* wurtzite-derived Zn2SbN3 (Cmc21): r²SCAN ε_elec from r2SCAN 7.39
* Ba24TaW6ReO48 (#225), treated as non-magnetic: HSE06 mass density 6.63 g/cm^3
* Hf2Ti2N3 (#166): r²SCAN volume per atom 12 Å³ per atom
* Ca2LaGe4 (#71): r²SCAN mass density 5.00 g/cm^3, formation energy with respect to competing phases 36 meV/atom, cohesive energy of the solid 4.10 eV/atom, Fermi-level density of states 0.44 per eV per atom